Computed values

According to PBE+U, MnGeO₃ ilmenite has a calculated minimum direct band gap of 2.17 eV. At the r2SCAN+rVV10 level, AcAlCl₆ (actinium aluminum chloride) [C2] shows a calculated minimum direct band gap of 5.80 eV. According to r2SCAN, BaMgNH [R3̄m] has a calculated minimum direct band gap of 1.80 eV. According to HSE06, BeZr₆I₁₂ (beryllium zirconium iodide) [R3̄] has a calculated minimum direct band gap of 1.39 eV. At the HSE06 level, Cs₂LiGaP₂ (cesium lithium gallium phosphide) [Ibam] shows a calculated minimum direct band gap of 2.06 eV. At the r2SCAN+U level, pyrochlore FeF₃ shows a calculated minimum direct band gap of 3.60 eV. At the HSE06 level, ThSeS [Pnma] shows a calculated minimum direct band gap of 1.16 eV and a calculated E_g^SOC of 0.99 eV. At the HSE06 level, BaSrS₄ (barium strontium sulfide) [P2/c] shows a calculated minimum direct band gap of 2.60 eV.